DFT results

crystal & functional & remark & result \\
\hline
Pn-3m SiC2N4(100) on I4/mmm Ba2SnO4(001) & r2SCAN+rVV10 & - & work of separation 0.36 J/m² \\
δ-Ni$_2$Si(100) on antiperovskite K$_3$AuO(100) & r2SCAN+rVV10 & this method failed a lab check: work of separation & work of separation 1.83 J/m² \\
rhombohedral TlBiTe$_2$(01$\bar{1}$2) on orthorhombic Sr$_3$P$_4$(100) & r2SCAN+rVV10 & - & work of separation 0.97 J/m²; interface dipole 0.52 eV \\
sulvanite-type Cu$_3$VSe$_4$(110) on monoclinic LaTaO$_4$(100) & r2SCAN+rVV10 & - & work of separation 0.63 J/m²; interface dipole 2.09 eV \\
trigonal SrZn$_2$As$_2$(0001) on cubic Ge(111) & r2SCAN+rVV10 & - & work of separation 1.38 J/m²; interface dipole -0.41 eV \\
orthorhombic LaScO$_3$(001) on cubic Y$_3$Al$_5$O$_{12}$(110) & r2SCAN+rVV10 & - & work of separation 2.14 J/m²; interface dipole -0.60 eV \\
hexagonal Sc$_2$O$_2$S(0001) on rhombohedral GaF$_3$(0001) & r2SCAN+rVV10 & - & work of separation 1.19 J/m²; interface dipole -2.09 eV \\
P63/mmc Dy(10-10) on F-43m GaAs(100) & r2SCAN+rVV10 & this method failed a lab check: work of separation & work of separation 2.62 J/m² \\
tetragonal AgYTe$_2$(001) on SiO$_2$(001) (P4$_1$2$_1$2) & r2SCAN+rVV10 & - & work of separation 0.57 J/m²; interface dipole -0.30 eV \\
monoclinic TaSe$_3$(001) on cubic Y$_3$Al$_5$O$_{12}$(110) & r2SCAN+rVV10 & this method failed a lab check: work of separation & work of separation 0.60 J/m² \\
cubic Y$_3$Al$_5$O$_{12}$(110) on cubic Cs$_2$GeF$_6$(110) & r2SCAN+rVV10 & - & work of separation 0.43 J/m² \\
tetragonal Cu$_2$HgSiTe$_4$(110) on cuprite Cu$_2$O(110) & r2SCAN+rVV10 & - & work of separation 0.86 J/m²; interface dipole 0.66 eV \\
tetragonal CdSiAs$_2$(110) on tetragonal Pb$_2$ZrTiO$_6$(100) [perovskite (110)] & r2SCAN+rVV10 & - & work of separation 0.75 J/m²; interface dipole 1.67 eV \\
B2 YAg(110) on tetragonal NbAs(001) & r2SCAN+rVV10 & the work of separation and contact potential missed their lab checks & work of separation 2.16 J/m²; contact potential -1.00 eV \\
β-W(100) on rhombohedral NiS(11$\bar{2}$0) & r2SCAN+rVV10 & - & work of separation 3.53 J/m²; shortest distance across 2.34 Å; contact potential -1.07 eV \\
cubic CdF$_2$(110) on orthorhombic SrBi$_2$Ta$_2$O$_9$(100) & r2SCAN+rVV10 & - & work of separation 0.83 J/m²; interface dipole 0.94 eV \\
I-42d MgGeP2(101) on I-42d CuAlSe2(101), fit 2 & r2SCAN+rVV10 & - & work of separation 0.87 J/m²; interface dipole -0.57 eV \\
tetragonal Pd$_4$Se(001) on hexagonal AuSn(0001) & r2SCAN+rVV10 & - & work of separation 2.64 J/m² \\
Pm-3m MgAu(110) on P-43m Cu3NbS4(110) & r2SCAN+rVV10 & this method failed a lab check: work of separation & work of separation 0.79 J/m² \\
orthorhombic Mo$_2$C(010) on orthorhombic GdAlO$_3$(110) & r2SCAN+rVV10 & this method failed a lab check: work of separation & work of separation 2.10 J/m² \\
P43212 SiO2(101) on F-43m YNiBi(110) & r2SCAN+rVV10 & - & work of separation 1.73 J/m²; interface dipole 0.86 eV \\
tetragonal NbAs(001) on cubic RuGe(100) & r2SCAN+rVV10 & this method failed a lab check: work of separation & work of separation 2.54 J/m² \\
cubic KTaO$_3$(110) on rhombohedral Bi$_2$Te$_3$(0001) & r2SCAN+rVV10 & - & work of separation 0.21 J/m²; interface dipole -0.74 eV \\
cubic NiAl(110) on SiO$_2$(100) (I$\bar{4}$2d) & r2SCAN+rVV10 & this method failed a lab check: work of separation & work of separation 1.33 J/m² \\